crystal & symmetry & theory & theoretical VBM–CBM gap [eV] \\
\hline
Cs$_2$AlH$_3$ & P6$_3$mc & DD-r²SCANH with spin-orbit coupling & 2.9 \\
W3AsTe5 & C2/m & HSE06 & 0.0 \\
RbAl2NbO6 & P-31m & r²SCAN+rVV10 & 3.6 \\
K$_2$COS$_2$·2H$_2$O & P1 & DD-r²SCANH & 5.7 \\
Tl4WO5 & P21 & HSE06 & 2.7 \\
Be4ReN5 & P21 & HSE06 & 2.7 \\
magnesium indium selenide & Fd-3m & GW (G0W0 from r²SCAN) & 2.1 \\
BaAuTeF & P4/nmm & HSE06 & 1.5 \\
MgNiFeO$_4$ & C2/m & r²SCAN+U & 0.0 \\
VNi$_3$Be$_4$ & P4/mmm & r2SCAN & 0.0 \\
LaMg$_2$Ag & R-3m & r2SCAN & 0.0 \\
Li8Co3RuO12 & P3m1 & r²SCAN+U & 0.0 \\